Computed values

In2MgGeN4 [I-42m], (100) plane strained biaxially by -0.5% by LDA -> atomic volume 13.3 Å³/atom
Co2TaB2 [I4/mmm], (110) plane strained biaxially by -0.75% by PBEsol (remark: without LO-TO splitting) -> highest optical phonon frequency at Γ 696 cm⁻¹